Computed values

tetragonal Ca1 Cu1 Sn1 in P4/nmm, (100) facet, slab thickness = 6.7 Å; PBEsol; surface energy: 0.93 J/m2
hexagonal Ir1 Rh2 Zn3 Zr3 in P6̄2m, (101̄0) facet, slab thickness = 6.3 Å; PBEsol; surface energy: 2.08 J/m2
rhombohedral Pt4 Rh1 in R3̄m, (101̄1) facet, slab thickness = 9.5 Å; LDA (remark: doubtful: it includes the strain energy of another functional's geometry); surface energy: 2.73 J/m2
NbIr8 in I4/mmm, (110) surface, 17.4 Å film; LDA (remark: doubtful: it includes the strain energy of another functional's geometry); surface energy: 3.60 J/m2
hexagonal Mg6 Sn3 Sr2 in P6̄2m, (101̄0) facet, slab thickness = 14.9 Å; r2SCAN+rVV10 (remark: doubtful: it includes the strain energy of another functional's geometry); surface energy: 0.73 J/m2
wolframite-type ScTaO4 in P2/c, (110) surface, 7.3 Å film; HSE06; surface energy: 1.43 J/m2
tetragonal Ir5 Sc1 Ti4 in P4/mmm, (101) facet, slab thickness = 8.7 Å; rMS-RPBEl (remark: doubtful: it includes the strain energy of another functional's geometry); surface energy: 2.58 J/m2
PtAu4 in I4/m, (101) surface, 3.4 Å film; PET-MAD-S 1.6 (machine-learned potential); surface energy: 1.22 J/m2